DFT results

Au3Tl2Bi [P3m1] by PBE => formation energy -0.02 eV per atom